Calculated properties

## cubic AlAs (110)/orthorhombic KNbO<sub>3</sub> (010) heterojunction
r2SCAN+rVV10 with HSE06 band edges results
valence band discontinuity ΔE<sub>v</sub> (positive if higher in AlAs): 3.39 eV
conduction band discontinuity ΔE<sub>c</sub> (positive if higher in AlAs): 2.08 eV

## orthorhombic Ag<sub>2</sub>BaSnS<sub>4</sub> (001)/orthorhombic ScAlN<sub>2</sub> (110) [wurtzite (10-10)] heterojunction
r2SCAN+rVV10 with HSE06 band edges results
valence band discontinuity ΔE<sub>v</sub> (positive if higher in Ag<sub>2</sub>BaSnS<sub>4</sub>): 1.02 eV
conduction band discontinuity ΔE<sub>c</sub> (positive if higher in Ag<sub>2</sub>BaSnS<sub>4</sub>): -1.87 eV

## trigonal CaMg<sub>2</sub>As<sub>2</sub> (0001)/rhombohedral NaTmS<sub>2</sub> (0001) heterojunction
r2SCAN+rVV10 with HSE06 band edges results
remark: 4f levels left out
valence band discontinuity ΔE<sub>v</sub> (positive if higher in CaMg<sub>2</sub>As<sub>2</sub>): 1.22 eV
conduction band discontinuity ΔE<sub>c</sub> (positive if higher in CaMg<sub>2</sub>As<sub>2</sub>): -0.10 eV

## spinel MgSc<sub>2</sub>S<sub>4</sub> (110)/cubic CdSe (110) heterojunction
r2SCAN+rVV10 with HSE06 band edges results
valence band discontinuity ΔE<sub>v</sub> (positive if higher in MgSc<sub>2</sub>S<sub>4</sub>): -0.27 eV
conduction band discontinuity ΔE<sub>c</sub> (positive if higher in MgSc<sub>2</sub>S<sub>4</sub>): 0.95 eV

## F-43m ZnTe(110) on P42/nmc HfO2(100)
r2SCAN+rVV10 with HSE06 band edges results
valence band discontinuity ΔE<sub>v</sub> (positive if higher in ZnTe): 2.89 eV
conduction band discontinuity ΔE<sub>c</sub> (positive if higher in ZnTe): -1.38 eV

## monoclinic TiS<sub>3</sub> (001)/tetragonal MgF<sub>2</sub> (100) heterojunction
r2SCAN+rVV10 with HSE06 band edges results
valence band discontinuity ΔE<sub>v</sub> (positive if higher in TiS<sub>3</sub>): 5.86 eV
conduction band discontinuity ΔE<sub>c</sub> (positive if higher in TiS<sub>3</sub>): -2.69 eV

## orthorhombic CaSc<sub>2</sub>O<sub>4</sub> (100)/trigonal Hf<sub>2</sub>N<sub>2</sub>S (0001) heterojunction
r2SCAN+rVV10 with HSE06 band edges results
valence band discontinuity ΔE<sub>v</sub> (positive if higher in CaSc<sub>2</sub>O<sub>4</sub>): -1.35 eV
conduction band discontinuity ΔE<sub>c</sub> (positive if higher in CaSc<sub>2</sub>O<sub>4</sub>): 2.10 eV

## cubic CaTe (100)/cubic NaBr (100) heterojunction
r2SCAN+rVV10 with HSE06 band edges results
valence band discontinuity ΔE<sub>v</sub> (positive if higher in CaTe): 2.85 eV
conduction band discontinuity ΔE<sub>c</sub> (positive if higher in CaTe): -0.46 eV

## R-3m MgCN2(01-12) on P42/mnm FeF2(110)
r2SCAN+rVV10 with HSE06 band edges results
valence band discontinuity ΔE<sub>v</sub> (positive if higher in MgCN<sub>2</sub>): -0.94 eV
conduction band discontinuity ΔE<sub>c</sub> (positive if higher in MgCN<sub>2</sub>): 0.38 eV

## monoclinic Zn<sub>2</sub>V<sub>2</sub>O<sub>7</sub> (021)/tetragonal Si<sub>3</sub>Ge (112) [diamond structure (110)] heterojunction
r2SCAN+rVV10 with HSE06 band edges results
valence band discontinuity ΔE<sub>v</sub> (positive if higher in Zn<sub>2</sub>V<sub>2</sub>O<sub>7</sub>): -3.15 eV
conduction band discontinuity ΔE<sub>c</sub> (positive if higher in Zn<sub>2</sub>V<sub>2</sub>O<sub>7</sub>): -0.53 eV

## L-Mg<sub>2</sub>NF (001)/monoclinic BiS<sub>2</sub> (10-1) heterojunction
r2SCAN+rVV10 with HSE06 band edges results
valence band discontinuity ΔE<sub>v</sub> (positive if higher in Mg<sub>2</sub>NF): 0.26 eV

## cubic ZnFe<sub>2</sub>O<sub>4</sub> (100)/cubic MgAl<sub>2</sub>O<sub>4</sub> (100) heterojunction
r2SCAN+rVV10 with HSE06 band edges results
valence band discontinuity ΔE<sub>v</sub> (positive if higher in ZnFe<sub>2</sub>O<sub>4</sub>): 1.41 eV
conduction band discontinuity ΔE<sub>c</sub> (positive if higher in ZnFe<sub>2</sub>O<sub>4</sub>): -2.97 eV

## I4/mmm Ba2SnO4(001) on F-43m BAs(100)
r2SCAN+rVV10 with HSE06 band edges results
valence band discontinuity ΔE<sub>v</sub> (positive if higher in Ba<sub>2</sub>SnO<sub>4</sub>): -3.80 eV
conduction band discontinuity ΔE<sub>c</sub> (positive if higher in Ba<sub>2</sub>SnO<sub>4</sub>): -1.14 eV

## cubic GeTe (111)/trigonal SnS<sub>2</sub> (0001) heterojunction
r2SCAN+rVV10 with HSE06 band edges results
valence band discontinuity ΔE<sub>v</sub> (positive if higher in GeTe): 2.32 eV
conduction band discontinuity ΔE<sub>c</sub> (positive if higher in GeTe): 0.31 eV

## InSe (0001) [P-6m2]/orthorhombic AgCuS (100) heterojunction
r2SCAN+rVV10 with HSE06 band edges results
valence band discontinuity ΔE<sub>v</sub> (positive if higher in InSe): -0.44 eV
conduction band discontinuity ΔE<sub>c</sub> (positive if higher in InSe): -0.47 eV

## monoclinic Cu<sub>2</sub>SiSe<sub>3</sub> (010)/rhombohedral SrCN<sub>2</sub> (01-12) heterojunction
r2SCAN+rVV10 with HSE06 band edges results
valence band discontinuity ΔE<sub>v</sub> (positive if higher in Cu<sub>2</sub>SiSe<sub>3</sub>): 2.63 eV
conduction band discontinuity ΔE<sub>c</sub> (positive if higher in Cu<sub>2</sub>SiSe<sub>3</sub>): -0.37 eV

## monoclinic Nb<sub>2</sub>O<sub>5</sub> (111)/rhombohedral YOF (0001) heterojunction
r2SCAN+rVV10 with HSE06 band edges results
valence band discontinuity ΔE<sub>v</sub> (positive if higher in Nb<sub>2</sub>O<sub>5</sub>): -0.50 eV
conduction band discontinuity ΔE<sub>c</sub> (positive if higher in Nb<sub>2</sub>O<sub>5</sub>): -3.05 eV

## cubic ZnGa<sub>2</sub>O<sub>4</sub> (100)/tetragonal CdSnAs<sub>2</sub> (100) heterojunction
r2SCAN+rVV10 with HSE06 band edges results
valence band discontinuity ΔE<sub>v</sub> (positive if higher in ZnGa<sub>2</sub>O<sub>4</sub>): -2.98 eV
conduction band discontinuity ΔE<sub>c</sub> (positive if higher in ZnGa<sub>2</sub>O<sub>4</sub>): 1.25 eV

## tetragonal CuInSe<sub>2</sub> (110)/tetragonal InGaAs<sub>2</sub> (112) [zincblende (110)] heterojunction, fit 2
HSE06 results
remark: not checked against measurements
valence band discontinuity ΔE<sub>v</sub> (positive if higher in CuInSe<sub>2</sub>): -0.24 eV
conduction band discontinuity ΔE<sub>c</sub> (positive if higher in CuInSe<sub>2</sub>): -0.09 eV

## cubic La<sub>2</sub>Hf<sub>2</sub>O<sub>7</sub> (110)/cubic LaP (100) heterojunction
r2SCAN+rVV10 with HSE06 band edges results
valence band discontinuity ΔE<sub>v</sub> (positive if higher in La<sub>2</sub>Hf<sub>2</sub>O<sub>7</sub>): -3.02 eV
conduction band discontinuity ΔE<sub>c</sub> (positive if higher in La<sub>2</sub>Hf<sub>2</sub>O<sub>7</sub>): 2.81 eV

## Pca21 HfO2(110) on R-3 ZnTiO3(10-14)
r2SCAN+rVV10 with HSE06 band edges results
valence band discontinuity ΔE<sub>v</sub> (positive if higher in HfO<sub>2</sub>): 0.34 eV
conduction band discontinuity ΔE<sub>c</sub> (positive if higher in HfO<sub>2</sub>): 1.62 eV

## antifluorite K<sub>2</sub>S (111)/tetragonal Ba<sub>2</sub>PbO<sub>4</sub> (001) heterojunction
r2SCAN+rVV10 with HSE06 band edges results
valence band discontinuity ΔE<sub>v</sub> (positive if higher in K<sub>2</sub>S): 0.48 eV
conduction band discontinuity ΔE<sub>c</sub> (positive if higher in K<sub>2</sub>S): 1.43 eV

## TiO<sub>2</sub> (101) [I4<sub>1</sub>/amd]/trigonal SiO<sub>2</sub> (10-10) heterojunction
r2SCAN+rVV10 with HSE06 band edges results
valence band discontinuity ΔE<sub>v</sub> (positive if higher in TiO<sub>2</sub>): 0.37 eV
conduction band discontinuity ΔE<sub>c</sub> (positive if higher in TiO<sub>2</sub>): -3.91 eV

## orthorhombic GeSe (100)/rhombohedral CuInO<sub>2</sub> (11-20) heterojunction
r2SCAN+rVV10 with HSE06 band edges results
valence band discontinuity ΔE<sub>v</sub> (positive if higher in GeSe): 0.63 eV
conduction band discontinuity ΔE<sub>c</sub> (positive if higher in GeSe): 0.28 eV